Simulation summary

Within r2SCAN+rVV10, one Bi atom adsorbed on Si(111) with each topmost Si atom capped by a single H (no reaction with the surface) (remark: this method missed its lab check; rests on an intact structure that is metastable against reacting with the surface) is found to have a binding energy against the free atom (positive if bound) of 0.18 eV.

Within r2SCAN+rVV10, a single Sn atom adsorbed on clean TiN(100) (no reaction with the surface) (remark: this method missed its lab check) is found to have a binding energy against the free atom (positive if bound) of 3.01 eV.